{"compound": "Mo(110) (clean surface)", "system": "Si atom (in CH3Si; bonded to C, and to 4 Mo of the surface) of reacted SiMeCl3 (split into CH3Si (on Mo) and 3 × Cl (on Mo)), at a coverage of 0.89/nm²", "method": "r²SCAN+rVV10", "remark": "other products may be lower", "bond length Si-C [Å]": 1.88, "shortest bond length Si-Mo (to the surface) [Å]": 2.42, "longest bond length Si-Mo (to the surface) [Å]": 2.75, "height above the adsorbate-free surface's top heavy atom [Å]": 1.8}